We ran HSE06@PBE on CdSeO4 in Pmn2_1 and found that its calculated lowest direct bandgap is 4.172 eV.
When a manganese-on-tin substitution (next to 1 Ge and 3 Sn) in Sn5Ge7 in P3 (substitution level 1/15) is calculated with optB88-vdW (remark: doubtful: it includes the strain energy of another functional's geometry), the substitution energy is 1.40 eV.
When L12 Ni3Fe is calculated with PBEsol+DMFT, the maximum long-time d-shell magnetic moment in the paramagnetic phase is 2.559 Bohr magnetons and the maximum instantaneous local moment of a d shell is 2.772 Bohr magnetons.
We ran vdW-DF2 on As5P3 in P1 and found that its K0 is 24 GPa.
We ran DFT-LDA on PuRu2Si2(100) in I4/mmm (6.1 Å thick film) and found that its work function Φ is 4.54 eV.
When Sn2Si5(001) in C2/m (d_slab = 9.2 Å, hydrogen termination) is calculated with DFT (PBEsol), the calculated lowest direct bandgap is 0.702 eV.
When RbMgCrBr6 in P312 is calculated with r2SCAN+rVV10, the net spin moment is 0.33 μB per atom.
When the (100) surface of In2Al3N5 in C2 (7.3 Å film) is calculated with DFT (PBEsol), the calculated lowest direct bandgap is 0.631 eV.
When TiFe2Rh(110) in F-43m (8.3 Å thick film) is calculated with DFT (PBEsol) (remark: doubtful), the calculated band gap is 0.00 eV.
When NaReF6(001) in Fm-3m (8.4 Å thick film) is calculated with DFT (r2SCAN), the work function Φ is 6.28 eV.
When an isolated sheet of TiSnS3Se in Cm (layer count 2) is calculated with HSE06+D3(BJ) (remark: doubtful), the electron affinity is 6.31 eV.
When a germanium-on-gallium substitution (site 3 of 3) in ScRh6Ga5 in C2/m (substitution level 1/15) is calculated with vdW-DF2, the average DOS within approximately ±0.4 eV of the Fermi level is 0.460 states/eV per atom.
When Sc4Ga2O(100) in I4/mmm (10.4 Å thick film) is calculated with r2SCAN+D3(BJ)-ATM, the average DOS within approximately ±0.2 eV of the Fermi level is 0.689 states/eV per atom.
We ran hybrid DFT (HSE06) on the neutral chlorine self-interstitial in CsLiTeCl6 in P312 (27-atom simulation cell, with respect to the elemental phases) (remark: doubtful: it includes the strain energy of another functional's geometry) and found that its ΔEf is 1.13 eV.
We ran DFT (PBEsol) on a ruthenium-on-manganese substitution in Mn3Pt in Pm-3m (Ru doping level: 4.17%) (remark: doubtful) and found that its lattice parameter along the a axis is 3.656 Å, its doped-site bond distance d_avg, averaged over the 12 nearest neighbours is 2.589 Å and its relative variation of the volume per atom is 5.404 %.
When the (100) surface of Y3CBi in P4/mbm (10.3 Å film) is calculated with DFT-LDA, the average DOS within approximately ±0.2 eV of the Fermi level is 0.886 states/eV per atom.
We ran DD-PBE0 on a neutral tellurium-on-chlorine antisite defect in SbTeCl in P3m1 (27-atom host supercell) and found that its total spin magnetic moment of the cell is 1 Bohr magnetons and its maximum atom-resolved spin moment is 0.342 Bohr magnetons.
When Nb substituting for Hf (next to 12 Al, 1 Hf and 3 Ti) in Hf3TiAl8 in R3m (1 in 12) is calculated with PET-OMat-S (machine-learned potential), the substitution energy is 0.50 eV.
When a neutral hydrogen interstitial defect in Sn3PS4F3 in R3 (33-atom host supercell) is calculated with hybrid DFT (HSE06), the calculated largest Eg near the Fermi energy is 1.878 eV, the calculated highest occupied to lowest unoccupied eigenvalue gap is 0.518 eV, the total spin magnetic moment of the cell is 1 Bohr magnetons and the maximum atom-resolved spin moment is 0.210 Bohr magnetons.
When CaHfSb2 in R-3m is calculated with DFT (r2SCAN), the lattice parameter along the a axis is 4.208 Å, the c-axis length is 21.92 Å, the calculated density is 6.849 g/cm³, the mean nearest-neighbour (NN) spacing is 2.986 Å and the average distance between Ca and its 6 nearest neighbours is 3.157 Å.
When Al2S2Te in C2/m is calculated with rev-vdW-DF2, the ΔEf is -0.88 eV per atom.
When a lead-on-copper substitution in AgCuCdSiTe4 in I-4 (Pb doping level: 20%) is calculated with OFR2, the calculated largest Eg near the Fermi energy is 0.368 eV and the calculated highest occupied to lowest unoccupied eigenvalue gap is 0.000 eV.
We ran TM on a neutral yttrium vacancy in Y3PtAl3Si2 in P-62m (27-atom host supercell) and found that its average DOS within approximately ±0.4 eV of the Fermi level is 0.338 states/eV per atom.
We ran HISS+SOC on an isolated sheet of Hf2ZrNbS8 in Pm (layer count 2) and found that its average DOS within approximately ±0.2 eV of the Fermi level is 0.220 states/eV per atom.